DFT results

CsCl-type CoSi was studied in LDA, where its density of states within about 0.2 eV of the Fermi level equals 0.987 states/eV per atom, its mean Fermi velocity equals 2.601 10⁵ m/s, its spin polarisation near the Fermi level equals -29.61 % and its largest spin moment on one atom equals 0.227 μB. Ga$_{3}$NAs$_{2}$ [Imm2] was studied in r2SCAN, where its density of states within about 0.2 eV of the Fermi level equals 0.013 states/eV per atom. ZnTe [P6$_{3}$/mmc] was studied in PBEsol, where its density of states within about 0.2 eV of the Fermi level equals 0.278 states/eV per atom and its mean Fermi velocity equals 5.706 10⁵ m/s. Within LDA, bcc Au is found to have a density of states within about 0.2 eV of the Fermi level of 0.275 states/eV per atom and a mean Fermi velocity of 14.25 10⁵ m/s. delta′-NbN was studied in rSCAN, where its density of states within about 0.2 eV of the Fermi level equals 0.306 states/eV per atom. Within PBEsol, Co3Ag [Pmmm] (+3% biaxial strain in the (001) plane) is found to have a density of states within about 0.2 eV of the Fermi level of 1.086 states/eV per atom, a mean Fermi velocity of 2.845 10⁵ m/s, a spin polarisation near the Fermi level of -72.02 %, a largest spin moment on one atom of 1.728 μB and a mean in-plane stress, positive in tension of 8.384 GPa. Nb$_{4}$CN$_{3}$ [Imm2] (+1.2% [010] uniaxial strain) was studied in PBEsol, where its density of states within about 0.2 eV of the Fermi level equals 0.391 states/eV per atom, its energy relative to the unstrained cell equals 3.540 meV/atom and its uniaxial stress, positive in tension equals 8.941 GPa. Within LAK, B$_{2}$NAs [P$\bar{3}$m1] (in the B$_{2}$NP lattice) is found to have a density of states within about 0.2 eV of the Fermi level of 0.234 states/eV per atom. Within LDA, CuBi [R$\bar{3}$m] (in the CuIn lattice) is found to have a density of states within about 0.2 eV of the Fermi level of 0.308 states/eV per atom and a mean Fermi velocity of 14.01 10⁵ m/s. Within PBEsol, LiC6 [P6/mmm] (-1.5% biaxial strain in the (0001) plane) is found to have a density of states within about 0.2 eV of the Fermi level of 0.158 states/eV per atom, an energy relative to the unstrained cell of 15.28 meV/atom and a mean in-plane stress, positive in tension of -17.84 GPa. Within PBEsol, Nb3Al5 [Pmmm] is found to have a density of states within about 0.2 eV of the Fermi level of 0.552 states/eV per atom, a shear modulus (Hill average) of 73.89 GPa, a Young's modulus (Hill average) of 188.8 GPa, a Poisson's ratio (Hill average) of 0.277, a longitudinal speed of sound in a polycrystal of 6.693 km/s and a transverse speed of sound in a polycrystal of 3.715 km/s. Rh$_{2}$NiCu [Cm] (+1.5% [100] uniaxial strain) was studied in LDA, where its density of states within about 0.2 eV of the Fermi level equals 1.486 states/eV per atom, its mean Fermi velocity equals 2.071 10⁵ m/s, its energy relative to the unstrained cell equals 1.628 meV/atom and its uniaxial stress, positive in tension equals 2.846 GPa. γ-ZrH [P4$_{2}$/mmc] was studied in PBEsol, where its density of states within about 0.2 eV of the Fermi level equals 0.530 states/eV per atom and its mean Fermi velocity equals 3.633 10⁵ m/s. Within LDA, a 2D form of ordered Hf$_{0.5}$Ti$_{0.5}$Se$_{2}$ (uniaxially strained by +1% along a shortest lattice vector) (remark: doubtful) is found to have a density of states within about 0.2 eV of the Fermi level of 0.158 states/eV per atom. Within PBEsol, PtNiGe [Pm] (+2% [001] uniaxial strain) is found to have a density of states within about 0.2 eV of the Fermi level of 0.269 states/eV per atom, an energy relative to the unstrained cell of 1.656 meV/atom and a uniaxial stress, positive in tension of 1.875 GPa. CuAlCr2Te6 [R3] was studied in PBEsol, where its density of states within about 0.2 eV of the Fermi level equals 0.508 states/eV per atom, its spin polarisation near the Fermi level equals 27.04 % and its largest spin moment on one atom equals 2.749 μB. Within PBEsol, VCoGe [P6$_{3}$/mmc] is found to have a density of states within about 0.2 eV of the Fermi level of 1.020 states/eV per atom. Within PBEsol, β-tin Si [I41/amd] (+4.5% uniaxial strain along [110], other dimensions held) is found to have a density of states within about 0.2 eV of the Fermi level of 0.372 states/eV per atom, a mean Fermi velocity of 12.72 10⁵ m/s, an energy relative to the unstrained cell of 18.67 meV/atom and a uniaxial stress, positive in tension of 8.285 GPa. Ti$_{2}$Ru$_{4}$PtAl$_{3}$ [R3m] (-3% [0001] uniaxial strain) was studied in PBEsol, where its density of states within about 0.2 eV of the Fermi level equals 0.328 states/eV per atom. Within r2SCAN, BaFe2P2 [I4/mmm] (at 10 GPa) is found to have a density of states within about 0.2 eV of the Fermi level of 0.465 states/eV per atom. MoRuN [I$\bar{4}$m2] (under 4 GPa) was studied in PBE, where its density of states within about 0.2 eV of the Fermi level equals 0.813 states/eV per atom. PdAu3Ag [P3m1] was studied in optB88-vdW, where its density of states within about 0.2 eV of the Fermi level equals 0.326 states/eV per atom. Within optB88-vdW, TaW [Cmme] (+1% biaxial strain in the (100) plane) is found to have a density of states within about 0.2 eV of the Fermi level of 0.726 states/eV per atom and a mean Fermi velocity of 5.815 10⁵ m/s. Pb$_{2}$Si$_{3}$C$_{3}$Sn$_{2}$ [R3m] (under 8 GPa) was studied in r2SCAN, where its density of states within about 0.2 eV of the Fermi level equals 0.254 states/eV per atom. Within PBEsol, Na6CSe [Pmmm] is found to have a density of states within about 0.2 eV of the Fermi level of 0.297 states/eV per atom. Within PBE, AuAg$_{2}$Sb$_{2}$ [P$\bar{3}$m1] (under 2 GPa) is found to have a density of states within about 0.2 eV of the Fermi level of 0.372 states/eV per atom. Within PBEsol, ZrNb2MoN4 [P-3m1] (+2% biaxial strain in the (11-20) plane, other dimensions held) is found to have a density of states within about 0.2 eV of the Fermi level of 0.376 states/eV per atom and a mean in-plane stress, positive in tension of 14.41 GPa. Within PW91, FeCo$_{3}$ [P4/mmm] is found to have a density of states within about 0.2 eV of the Fermi level of 1.069 states/eV per atom, a mean Fermi velocity of 3.095 10⁵ m/s, a spin polarisation near the Fermi level of -66.89 % and a largest spin moment on one atom of 2.604 μB. Within r2SCAN, LiYAgP$_{2}$ [Pmmm] (-1% [010] uniaxial strain) is found to have a density of states within about 0.2 eV of the Fermi level of 0.354 states/eV per atom. Ag$_{3}$Au$_{3}$Sn$_{2}$ [Pm] was studied in LDA+SOC, where its density of states within about 0.2 eV of the Fermi level equals 0.303 states/eV per atom. hexagonal Co2Ge [P63/mmc] was studied in SCAN, where its density of states within about 0.2 eV of the Fermi level equals 0.864 states/eV per atom. Within r2SCAN, MoN [P63/mmc] (+1.6% biaxial strain in the (10-10) plane) is found to have a density of states within about 0.2 eV of the Fermi level of 0.382 states/eV per atom.